* (0001)-oriented α-Al₂O₃ with a hydroxylated surface (15.3 bridging OH sites/nm²), band of the O-H stretch of OH bonded to two Al (the higher in wavenumber of 2 such; 2 modes per cell) at the reacting site before the step O-H* + SiH2Cl2 → O-SiH2Cl* + HCl, 1.4 nm² per periodic cell: PBEsol (remark: not checked against measurements; rough, from few k-points) infrared intensity (per cell, summed over both in-plane directions) 10 km/mol
* polar orthorhombic (Pca21) Hf0.5Zr0.5O2 with Ba on 3.12% of the cation sites and compensating vacancies on 1.56% of the O sites, (111) film at +3% biaxial strain, one quasi-random Zr16Hf15BaO63 cell, single domain, axis 1 the long one and 3 along the polarization as counted from fluorite: LDA (remark: not checked against measurements) elastic constant C11 290 GPa, elastic constant C22 349 GPa, elastic constant C33 351 GPa, elastic constant C23 107 GPa, elastic constant C13 83 GPa, elastic constant C12 104 GPa
* antipolar orthorhombic (Pbca) Hf0.5Zr0.5O2 with Y on 6.25% of the cation sites, Ce on 3.12% of the cation sites and compensating vacancies on 1.56% of the O sites, stress-free, one quasi-random Zr15Hf14Y2CeO63 cell: r2SCAN (remark: not checked against measurements) energy relative to the polar Pca21 phase -5.4 meV per formula unit
* bixbyite In₂O₃ (#206), complex formed by a substitutional Si impurity at the In site and a substitutional Al impurity at the In site (SiIn–AlIn), defect charge +1, sites: In (6 × O at 2.18 Å) and In (6 × O at 2.13–2.23 Å): r2SCAN Bader charge of O (one atom 3.6 Å from the defect's centre, the higher in value of 2 sorts there) -1.27 e, Bader charge of In (one atom 4.1 Å from the defect's centre) 1.94 e, Bader charge of In (mean over 2 atoms 4.4 Å from the defect's centre) 1.92 e, Bader charge of O (one atom 4.5 Å from the defect's centre) -1.27 e, Bader charge of In (one atom 4.9 Å from the defect's centre) 1.91 e, Bader charge of In (one atom 5.1 Å from the defect's centre) 1.93 e
* the gas-phase reaction SbH2(nPr) → SbH3 + propene: PBE0-D3(BJ) (remark: not checked against measurements) reaction enthalpy at 298 K 101.4 kJ/mol, reaction entropy at 298 K and 1 bar 153 J/(mol K)
* gas-phase reaction [Ta(OMe)5]2 → 2 Ta(OMe)5: ωB97M-V//PBE0-D3(BJ) (remark: not checked against measurements) dissociation enthalpy at 298 K 161.9 kJ/mol, Gibbs energy of reaction at 298 K and 1 bar 89 kJ/mol, Gibbs energy of reaction at 500 K and 1 bar 41 kJ/mol, Gibbs energy of reaction at 700 K and 1 bar -6 kJ/mol
* NO-covered Hf/N-terminated HfN(100), slab cell with a surface area of 1.03 nm²: optB88-vdW//rev-vdW-DF2 (remark: not checked against measurements; the surface itself rearranges) mean adsorption energy per adsorbate (negative if bound) (5.8 per nm²) -2.91 eV, mean adsorption energy per adsorbate (negative if bound) (6.8 per nm²) -2.72 eV
* gas-phase reaction NbCl4 → NbCl3 + Cl: PBE0-D3(BJ) (remark: not checked against measurements) bond dissociation enthalpy at 298 K 402.4 kJ/mol, reaction entropy at 298 K and 1 bar 142 J/(mol K)
* amorphous In-Ga-Zn oxide (In:Ga:Zn = 1:1:2), O atom (bonded to 1 Ga and 2 Zn; 3.25 Å from the defect) at an O vacancy holding two H (charge +2; as one H on metal and a hydroxyl; the missing O was bonded to 2 In and 2 Zn; nearest metals Zn at 1.8 Å, In at 2.1 Å, In at 2.4 Å, Zn at 3.0 Å and Ga at 3.4 Å): r2SCAN (remark: such values missed their lab check; a learned potential made the glass) quadrupole coupling C_Q of ¹⁷O 3.36 MHz, field-gradient asymmetry η 0.63
* 2H-WSe₂ (P63/mmc) substitutionally doped with tantalum to 5.0×10²⁰ cm⁻³ (3.12% of the tungsten sites), neutral dopants periodically arranged in the layered bulk, cell fixed to the undoped r2SCAN+rVV10 one, spin-orbit interaction omitted: LAK on r²SCAN+rVV10 geometries (remark: the same calculation in HSE06 missed its lab check; the sampled k-points may miss some valleys) optical effective mass of the holes 0.867 m_e, unscreened plasma energy 0.895 eV
* CH₃CH(CH)CH₃ on Al/Ni-terminated NiAl(110): rev-vdW-DF2 (remark: this method missed its lab check) formation energy (against CH4(g) and H2(g)) 3.16 eV
* TaNi₂Te₃ (#11), r2SCAN-relaxed structure, b < a < c: r²SCAN + spin-orbit coupling + Boltzmann transport with a constant mean free path (remark: the same calculation in r2SCAN missed its lab check; without dispersion, so weakly bound layers or chains may lie too far apart; the mean Hall coefficient's sign depends on the scattering that is assumed; so anisotropic that a polycrystal's value can lie far from the mean; numerically unsure, as it hardly conducts in one direction) ordinary weak-field Hall coefficient at 295 K (negative if electron-like) (averaged over directions) 12.8 ×10⁻¹⁰ m³/C
* Li2AgAl (F-43m): PBEsol + Boltzmann transport with electron-phonon scattering (remark: the same calculation in r2SCAN missed its lab check) phonon-limited resistivity at 295 K 6.37 μΩ cm, electron mean free path at 295 K, as ρλ over the phonon-limited resistivity 13.8 nm
* one Ru atom on defect-free freestanding single-layer 1T-TiS₂: RPBE on r²SCAN+rVV10 geometries (remark: the same calculation in r2SCAN+rVV10 missed its lab check) binding energy (at its deepest site, against the free atom, positive if bound) 4.65 eV, energy relative to the free atom (at the transition state for passing through) -3.07 eV
* orthorhombic Pca2₁ HfO₂, pinned to the (111) surface mesh of the polar phase at +2% biaxial strain, own lowest-energy film orientation: r2SCAN (remark: not checked against measurements) energy relative to the polar Pca21 film 0.0 meV per formula unit
* NO on an initially clean (110) surface of InP, molecular adsorbate, areal density 0.68 nm⁻²: RPBE-D3//r²SCAN+rVV10 (remark: the same calculation in r2SCAN+rVV10 missed its lab check; a bond of the surface opens) adsorption energy (negative if bound) -0.05 eV
* atomic O adsorbed on hydroxylated rutile SnO2(110), with 4.7 terminal OH and 4.7 bridging OH per nm², adsorbate surface density 0.78 × 10¹⁸ m⁻²: HSE06-D3//r²SCAN+rVV10 (remark: not checked against measurements; depends on the slab's thickness; at best metastable, as a reacted form is lower in r2SCAN+rVV10; a bond of the surface opens) adsorption energy (negative if bound) -1.24 eV, adsorption energy (against half a free O2 molecule) 1.47 eV
* ZrO2 (Pca21), interstitial Cu: G0W0@r²SCAN + r²SCAN relaxation energies (remark: a lower state may be missing; less sure for a partly filled d or f shell; the carriers may be the host's own; the host's gap may be too narrow; not converged with the cell's size; not checked against measurements) transition level above valence band (+3/+2) 0.63 eV, transition level above valence band (+2/+1) 2.10 eV, transition level above valence band (+1/-1) 4.57 eV
* gas-phase dissociative electron attachment e⁻ + Zr(NHMe)(OMe)3 → Zr(OMe)3⁻ + NHMe: B2GP-PLYP-D3(BJ)//ωB97X-D3(BJ) (remark: not checked against measurements) thermochemical threshold energy at 0 K 3.60 eV
* aqueous cleavage of the Si-O bond of Si(OH)3-OCH3 (a cluster model of deposited SiO2) by HF2⁻, explicit solvation by 3 further H2O, 1 mol dm⁻³ etchant, associative mechanism as an alternative to the lowest route found: ωB97M-V/SMD//B3LYP-D4 (remark: this method missed its lab check) Gibbs energy barrier at 25 °C (largest rise from the reactants or any minimum reached first) 57.5 kJ/mol
* a-Si₃N₄ with an areal density of 4.3 per nm² for NH₂ and 4.3 per nm² for NH, (tert-butylimido)tris(dimethylamido)tantalum adsorbed, in-plane cell area 1.16 nm²: transition-state theory on ωB97M-V//r²SCAN+rVV10 (remark: not checked against measurements; crowded by its periodic images; one patch of a glass that a learned potential made; the slab has a lower form) Arrhenius activation energy of molecular desorption (250 °C) 1.17 eV, log10 of the rate constant of molecular desorption in s⁻¹ (150 °C) 5.3, log10 of the rate constant of molecular desorption in s⁻¹ (250 °C) 8.0, log10 of the rate constant of molecular desorption in s⁻¹ (350 °C) 9.8, log10 of the rate constant of molecular desorption in s⁻¹ (450 °C) 11.1
* interstitial Ru in H-free amorphous SiOC at 9% C, defect charge 0, ensemble average over cells: r2SCAN (remark: not checked against measurements; the glass is a bond-switching model; an electronic state is unsure; a saddle is unconfirmed) barrier to migrate 10 Å from its lowest site 3.03 eV
* C (Fd-3m), As on C's site at the coherent twin boundary on (111), charge 0, with its carrier, as in a heavily doped crystal: HSE06 on r²SCAN geometries (remark: not checked against measurements; the cell has little or no gap) segregation energy (on the site nearest the fault plane, negative if bound) -0.156 eV
* gas-phase reaction ZrCl3 → ZrCl2 + Cl: ωB97M(2)//PBE0-D3(BJ) (remark: not checked against measurements; a ground state's spin is unsure) bond dissociation enthalpy at 298 K 511.5 kJ/mol
* gas-phase reaction SbH2(nPr) → SbH + C3H8: ωB97M(2)//PBE0-D3(BJ) (remark: not checked against measurements) reaction enthalpy at 298 K 68.8 kJ/mol
* I/IrSi(011), Si-terminated, axes b < a < c, slab cell with a surface area of 1.57 nm²: RPBE//rev-vdW-DF2 (remark: not checked against measurements; lies above a mixture of thinner and denser layers in rev-vdW-DF2) mean formation energy per adsorbate (8.3 per nm², against I2(g)) -0.57 eV, mean formation energy per adsorbate (8.9 per nm², against I2(g)) -0.48 eV
* monoclinic HfO₂, space group P21/c, with Sc on 3.12% and Nb on 3.12% of cation sites, cell and ions relaxed to zero stress, single Hf₃₀ScNbO₆₄ SQS cell: r2SCAN (remark: not checked against measurements) shortest edge of the pseudocubic cell 5.108 Å, middle edge of the pseudocubic cell 5.176 Å, longest edge of the pseudocubic cell 5.291 Å
* amorphous WO₃ slab with a surface OH density of 4.1 per nm², modeling the native oxide on tungsten, reaction O-H* + Hf(MeCp)2Me(OMe) → O-Hf(MeCp)2(OMe)* + CH4 (Hf(MeCp)2Me(OMe) = methoxo(methyl)bis(methylcyclopentadienyl)hafnium), surface cell area 1.46 nm², p = 10 Pa: transition-state theory on r²SCAN+rVV10 (remark: this method missed its lab check on sticking probabilities; an approximate top, which may be no true saddle; one patch of a glass that a learned potential made) log10 of the net rate per site in s⁻¹, ignoring competing reactions (150 °C) 4.1, log10 of the net rate per site in s⁻¹, ignoring competing reactions (250 °C) 4.1, log10 of the net rate per site in s⁻¹, ignoring competing reactions (350 °C) 3.9, log10 of the net rate per site in s⁻¹, ignoring competing reactions (450 °C) 3.4
* homogeneous gas-phase protolytic reaction between Ga(CH₃)₃ and CH₃OH producing Ga(CH₃O)(CH₃)₂ and CH₄: ωB97X-D3(BJ) reaction entropy at 298 K and 1 bar -20.9 J/(mol K), zero-point contribution to the reaction enthalpy 0.4 kJ/mol
* dried a-SiO₂ with strained, exposed Si atoms and 1.4 free OH groups per nm², C atom (in CHO2; bonded to H and 2 O) of reacted HCOOH (split into CHO2 (on Si) and H (on O)), adsorbed at a surface density of 0.69 × 10¹⁴ per cm²: r²SCAN ΔSCF on r²SCAN+rVV10 geometries (remark: its lab check passed, but had no case like this; one small patch, and a learned potential made the glass; the surface is metastable, as it has a lower form; other products may be lower; less sure, as electrons probably drifted into a level that the hole pulls down) core-level C 1s binding energy (from the vacuum level of the adsorbate-free surface, calibrated to one measured line) 295.53 eV
* free pair of neutral chlorine and mercury atoms, lowest-lying state found, measured from the free-atom dissociation limit: scalar-relativistic MP2 (remark: not checked against measurements) interaction energy (1 Å apart) 149.4 eV, interaction energy (1.1 Å apart) 96.04 eV, interaction energy (1.2 Å apart) 62.59 eV, interaction energy (1.3 Å apart) 40.88 eV, interaction energy (1.4 Å apart) 26.45 eV, interaction energy (1.5 Å apart) 16.77 eV
* PH3 adsorbed on Rh(111): optB88-vdW//rev-vdW-DF2 (remark: the same calculation in rev-vdW-DF2 missed its lab check on binding energies) harmonic free energy of adsorption at 10 Pa (200 °C) -0.54 eV, harmonic free energy of adsorption at 10 Pa (300 °C) -0.32 eV, harmonic free energy of adsorption at 10 Pa (400 °C) -0.10 eV